Computed values

- intermetallic HfBe2 (P6/mmm, #191): r²SCAN unscreened Drude plasma energy 5.55 eV, minimum Drude plasma frequency over polarization directions 5.11 eV, energy of the lowest plasmon mode 18.21 eV, plasmonic quality factor −ε1/ε2 at 633 nm 0.57, total solar absorptance of an opaque surface 40 %, visible light transmittance of a 10 nm film 39 %
- intermetallic CaPtAgAl5 (Imm2, #44): r²SCAN unscreened Drude plasma energy 5.25 eV, minimum Drude plasma frequency over polarization directions 5.02 eV, energy of the lowest plasmon mode 14.71 eV, total solar absorptance of an opaque surface 38 %, visible light transmittance of a 10 nm film 17 %, bandwidth of hyperbolic dispersion 0.00 eV
- CaY2Mg (P4/mmm): r²SCAN unscreened Drude plasma energy 2.04 eV, minimum Drude plasma frequency over polarization directions 1.92 eV, energy of the lowest plasmon mode 10.48 eV, plasmonic quality factor −ε1/ε2 at 633 nm 0.49, total solar absorptance of an opaque surface 40 %, visible light transmittance of a 10 nm film 36 %
- NbMo2B4 (Immm): r²SCAN unscreened Drude plasma energy 6.06 eV, minimum Drude plasma frequency over polarization directions 5.55 eV, energy of the lowest plasmon mode 23.96 eV, plasmonic quality factor −ε1/ε2 at 633 nm 0.72, total solar absorptance of an opaque surface 32 %, visible light transmittance of a 10 nm film 24 %
- intermetallic Hf3Zn11 (Immm, #71): r²SCAN unscreened Drude plasma energy 3.67 eV, minimum Drude plasma frequency over polarization directions 3.46 eV, energy of the lowest plasmon mode 14.05 eV, total solar absorptance of an opaque surface 43 %, visible light transmittance of a 10 nm film 27 %, bandwidth of hyperbolic dispersion 0.00 eV
- intermetallic Ti5Rh4Zn (P4/mmm, #123): r²SCAN unscreened Drude plasma energy 4.60 eV, minimum Drude plasma frequency over polarization directions 2.71 eV, energy of the lowest plasmon mode 12.16 eV, plasmonic quality factor −ε1/ε2 at 633 nm 0.02, total solar absorptance of an opaque surface 43 %, visible light transmittance of a 10 nm film 33 %
- intermetallic ZrRhCu (Imm2, #44): r²SCAN unscreened Drude plasma energy 4.05 eV, minimum Drude plasma frequency over polarization directions 3.45 eV, energy of the lowest plasmon mode 11.94 eV, total solar absorptance of an opaque surface 50 %, visible light transmittance of a 10 nm film 27 %, bandwidth of hyperbolic dispersion 0.00 eV
- Ti5In2Si2 (Cmce): r²SCAN unscreened Drude plasma energy 2.13 eV, minimum Drude plasma frequency over polarization directions 1.42 eV, energy of the lowest plasmon mode 16.25 eV, total solar absorptance of an opaque surface 46 %, visible light transmittance of a 10 nm film 24 %, bandwidth of hyperbolic dispersion 0.00 eV
- Sc2W4Si5 (Ibam): r²SCAN unscreened Drude plasma energy 2.55 eV, minimum Drude plasma frequency over polarization directions 1.93 eV, energy of the lowest plasmon mode 20.65 eV, total solar absorptance of an opaque surface 49 %, visible light transmittance of a 10 nm film 21 %, bandwidth of hyperbolic dispersion 0.00 eV
- intermetallic Sc4NiRh2Zn (R-3m, #166): r²SCAN unscreened Drude plasma energy 4.94 eV, minimum Drude plasma frequency over polarization directions 4.81 eV, energy of the lowest plasmon mode 13.25 eV, plasmonic quality factor −ε1/ε2 at 633 nm 0.33, total solar absorptance of an opaque surface 40 %, visible light transmittance of a 10 nm film 49 %
- Zr2Al (I4/mcm): r²SCAN unscreened Drude plasma energy 3.78 eV, minimum Drude plasma frequency over polarization directions 3.43 eV, energy of the lowest plasmon mode 6.06 eV, total solar absorptance of an opaque surface 43 %, visible light transmittance of a 10 nm film 23 %, bandwidth of hyperbolic dispersion 0.00 eV
- intermetallic TiNbCu4 (Immm, #71): r²SCAN unscreened Drude plasma energy 4.48 eV, minimum Drude plasma frequency over polarization directions 3.44 eV, energy of the lowest plasmon mode 14.87 eV, plasmonic quality factor −ε1/ε2 at 633 nm 0.12, total solar absorptance of an opaque surface 38 %, visible light transmittance of a 10 nm film 12 %